With PBE, we obtain for a (110) slab of C1 N3 Ti4 (P4/mmm) (4.3 Å film) a mean distance to the nearest neighbour of 2.059 Å, a distance between the film's outermost nuclei of 2.310 Å and a shortest distance between two atoms of 2.021 Å.

Calculations on a nanosheet of As1 Cl3 I3 Sb1 (P3) (2 layers) with r2SCAN+D3(BJ) yield a mean distance to the nearest neighbour of 2.501 Å, a height between the outermost atoms of 9.813 Å and a mean spacing of the layers of 6.493 Å.

Calculations on a (11-20) slab of Cs1 F2 Na1 (R-3m) (9.5 Å film) with PBE yield a mean distance to the nearest neighbour of 2.426 Å, a distance between the film's outermost nuclei of 8.888 Å and a shortest distance between two atoms of 2.207 Å.

With rVV10, we obtain for a sheet of GeBi2Te4 (R3m) (2 layers) a mean distance to the nearest neighbour of 3.069 Å, a height between the outermost atoms of 25.67 Å and a mean spacing of the layers of 14.24 Å.

With PBEsol, we obtain for a (110)-oriented slab of Au1 La1 (about 10 Å thick, with Sc for the outermost La) a mean distance to the nearest neighbour of 2.860 Å, a height between the outermost atoms of 7.287 Å and a distance from a replaced site to the nearest atom of the rest of the film of 2.723 Å.

Calculations on a (110) slab of Ba2 O6 Ta1 Y1 (Fm-3m) (6.0 Å film) with PBE yield a mean distance to the nearest neighbour of 2.120 Å, a distance between the film's outermost nuclei of 5.135 Å and a shortest distance between two atoms of 1.862 Å.

Calculations on the (100) surface of LaSbTe (P4/nmm) (6.5 Å film) with PBEsol yield a mean distance to the nearest neighbour of 3.113 Å, a distance between the film's outermost nuclei of 4.402 Å and a shortest distance between two atoms of 3.055 Å.

Calculations on a (110) slab of sphalerite-type CdTe (6.9 Å film) with PBEsol yield a mean distance to the nearest neighbour of 2.771 Å, a distance between the film's outermost nuclei of 4.978 Å and a shortest distance between two atoms of 2.759 Å.